r²SCAN gives Ni4Rh4Cu (space group I4/mmm, tetragonal) an elastic constant (C11) of 367 GPa, an elastic constant (C12) of 118 GPa, an elastic constant (C13) of 177 GPa, an elastic constant (C33) of 277 GPa, an elastic constant (C44) of 141 GPa and an elastic constant (C66) of 63.8 GPa.
r²SCAN gives LaMg2Pd2Ga2 (space group R-3m, rhombohedral) a field gradient Vzz (La) of -3.04 ×10²¹ V/m², a field gradient's asymmetry (La) of 0.00, a quadrupole coupling size (La) of 15.2 MHz, a highest NQR line (La) of 3.25 MHz, a field gradient Vzz (Mg) of 0.10 ×10²¹ V/m² and a field gradient's asymmetry (Mg) of 0.00.